First-principles data

Formula  Method  r(N···C) of the scissile bond in the transition structure [Å]  ν_imag of the transition state (magnitude, slab frozen) [cm-1]  q_ads(TS), net Bader charge [e]  ZPE difference between transition state and initial state [eV]
*CH2CHN(CH2)CH2 → *CH2CHNCH2 + *CH2 on the Al-terminated (10-11) facet of Ni2Al3  rev-vdW-DF2  2.25  387  -2.00  -0.15